Simulation summary

Ca2CuP (calcium copper phosphide) [P2_1/m]; r2SCAN shifted to the HSE06 gap; refractive index at long wavelengths 3.96; electronic permittivity 15.7; refractive index at 589 nm 3.32; birefringence at long wavelengths 0.494; birefringence at 589 nm 1.790; onset of direct absorption at 1 per μm 0.63 eV
SrPuO3 (strontium plutonate) [Pnma]; r2SCAN shifted to the HSE06 gap; refractive index at long wavelengths 2.10; electronic permittivity 4.39; refractive index at 589 nm 2.20; birefringence at long wavelengths 0.040; birefringence at 589 nm 0.053; onset of direct absorption at 1 per μm 2.85 eV
C12H28B10Si2 [C2/m]; r2SCAN+rVV10 shifted to the HSE06 gap; refractive index at long wavelengths 1.70; electronic permittivity 2.88; refractive index at 589 nm 1.73; birefringence at long wavelengths 0.205; birefringence at 589 nm 0.235; Abbe number 33
La2Co2O7 [I-4]; r2SCAN+U shifted to the HSE06 gap; refractive index at long wavelengths 3.16; electronic permittivity 10.0; refractive index at 589 nm 3.11; birefringence at long wavelengths 0.190; birefringence at 589 nm 0.243; onset of direct absorption at 1 per μm 0.81 eV
HfTcFeSb (hafnium technetium iron antimonide) [F-43m]; r2SCAN shifted to the HSE06 gap; refractive index at long wavelengths 4.61; electronic permittivity 21.3; refractive index at 589 nm 5.81; onset of direct absorption at 1 per μm 1.23 eV; theoretical onset above band gap 0.01 eV; onset of direct absorption at 10 per μm 1.83 eV
CaMn2HfO6 (calcium manganese hafnium oxide) [R3]; r2SCAN+U shifted to the HSE06 gap; refractive index at long wavelengths 2.51; electronic permittivity 6.32; refractive index at 589 nm 3.02; birefringence at long wavelengths 0.063; birefringence at 589 nm 0.340; onset of direct absorption at 1 per μm 1.89 eV
K2Ca3Cl8 (potassium calcium chloride) [C2/m]; r2SCAN+rVV10 shifted to the HSE06 gap; refractive index at long wavelengths 1.58; electronic permittivity 2.51; refractive index at 589 nm 1.60; birefringence at long wavelengths 0.009; birefringence at 589 nm 0.010; Abbe number 48
La2(SeO4)3 (lanthanum selenate) [C2/c]; r2SCAN shifted to the HSE06 gap; refractive index at long wavelengths 1.72; electronic permittivity 2.95; refractive index at 589 nm 1.74; birefringence at long wavelengths 0.032; birefringence at 589 nm 0.034; Abbe number 51
C11H14Cl3NO3 [P2_1]; r2SCAN+rVV10 shifted to the HSE06 gap; refractive index at long wavelengths 1.65; electronic permittivity 2.73; refractive index at 589 nm 1.68; birefringence at long wavelengths 0.150; birefringence at 589 nm 0.164; Abbe number 38
KMoO2F3 [Imma]; r2SCAN shifted to the HSE06 gap; refractive index at long wavelengths 1.69; electronic permittivity 2.84; refractive index at 589 nm 1.71; birefringence at long wavelengths 0.249; birefringence at 589 nm 0.273; Abbe number 35
K5AgCl6 [C2/m]; r2SCAN+rVV10 shifted to the HSE06 gap; refractive index at long wavelengths 1.61; electronic permittivity 2.58; refractive index at 589 nm 1.62; birefringence at long wavelengths 0.003; birefringence at 589 nm 0.003; Abbe number 47
K3LiPtO4 (potassium lithium platinum oxide) [C2/c]; r2SCAN shifted to the HSE06 gap; refractive index at long wavelengths 2.03; electronic permittivity 4.12; refractive index at 589 nm 2.14; birefringence at long wavelengths 0.357; birefringence at 589 nm 0.556; onset of direct absorption at 1 per μm 1.53 eV
BaAgTaS4 (barium silver tantalum sulfide) [P2_1/m]; r2SCAN+rVV10 shifted to the HSE06 gap; refractive index at long wavelengths 2.43; electronic permittivity 5.89; refractive index at 589 nm 2.60; birefringence at long wavelengths 0.125; birefringence at 589 nm 0.157; Abbe number 9.6
BaNpVO6 (barium neptunium vanadium oxide) [P312]; r2SCAN shifted to the HSE06 gap; refractive index at long wavelengths 2.16; electronic permittivity 4.66; refractive index at 589 nm 2.31; birefringence at long wavelengths 0.327; birefringence at 589 nm 0.472; onset of direct absorption at 1 per μm 2.59 eV
Rb3Sc2PuSe6 [C2/m]; r2SCAN+rVV10 shifted to the HSE06 gap; refractive index at long wavelengths 2.24; electronic permittivity 5.02; refractive index at 589 nm 2.36; birefringence at long wavelengths 0.166; birefringence at 589 nm 0.227; onset of direct absorption at 1 per μm 2.74 eV
C6H4N2Se [P21/c]; r2SCAN+rVV10 shifted to the HSE06 gap; refractive index at long wavelengths 1.87; electronic permittivity 3.50; refractive index at 589 nm 1.93; birefringence at long wavelengths 0.399; birefringence at 589 nm 0.442; Abbe number 23
C8H16Au2N8Zn [C2/m]; r2SCAN+rVV10 shifted to the HSE06 gap; refractive index at long wavelengths 1.86; electronic permittivity 3.46; refractive index at 589 nm 1.99; birefringence at long wavelengths 0.184; birefringence at 589 nm 0.430; onset of direct absorption at 1 per μm 2.71 eV
LuAg5F8 (lutetium silver fluoride) [I-4]; r2SCAN shifted to the HSE06 gap; refractive index at long wavelengths 1.80; electronic permittivity 3.25; refractive index at 589 nm 1.84; birefringence at long wavelengths 0.005; birefringence at 589 nm 0.010; onset of direct absorption at 1 per μm 3.21 eV
SrMgCu2H6 (strontium magnesium copper hydride) [C2/c]; r2SCAN shifted to the HSE06 gap; refractive index at long wavelengths 2.32; electronic permittivity 5.36; refractive index at 589 nm 2.51; birefringence at long wavelengths 0.143; birefringence at 589 nm 0.250; onset of direct absorption at 1 per μm 2.44 eV
LiCu3S2 (lithium copper sulfide) [Ibam]; r2SCAN shifted to the HSE06 gap; refractive index at long wavelengths 2.43; electronic permittivity 5.90; refractive index at 589 nm 2.64; birefringence at long wavelengths 0.159; birefringence at 589 nm 0.232; onset of direct absorption at 1 per μm 2.38 eV
AgCuCr2O4 (silver copper chromium oxide) [P-6m2]; r2SCAN+U shifted to the HSE06 gap; refractive index at long wavelengths 2.43; electronic permittivity 5.91; refractive index at 589 nm 2.58; birefringence at long wavelengths 0.141; birefringence at 589 nm 0.173; Abbe number 12
Ca2AgGaF8 (calcium silver gallium fluoride) [Cmmm]; r2SCAN shifted to the HSE06 gap; refractive index at long wavelengths 1.47; electronic permittivity 2.16; refractive index at 589 nm 1.48; birefringence at long wavelengths 0.025; birefringence at 589 nm 0.026; Abbe number 77
Mg30NiMnO32 (magnesium nickel manganese oxide) [P4/mmm]; r2SCAN+U shifted to the HSE06 gap; refractive index at long wavelengths 1.70; electronic permittivity 2.88; refractive index at 589 nm 1.71; birefringence at long wavelengths 0.001; birefringence at 589 nm 0.001; Abbe number 65
KSrLaCl6 [P-31c]; r2SCAN+rVV10 shifted to the HSE06 gap; refractive index at long wavelengths 1.61; electronic permittivity 2.59; refractive index at 589 nm 1.63; birefringence at long wavelengths 0.029; birefringence at 589 nm 0.031; Abbe number 48